First-principles data

amorphous In-Ga-Zn oxide (In:Ga:Zn = 1:3:6), Ga atom (neighbours O at 1.82, 1.83, 1.89 and 1.89 Å; nearest metal Zn at 2.89 Å), defect-free, quenched sample 1 by LAK ΔSCF on r2SCAN geometries (remark: not checked against measurements; a learned potential made the glass) → EB(Ga 2p) − ⟨EB(Ga 2p, defect-free film)⟩ -0.01 eV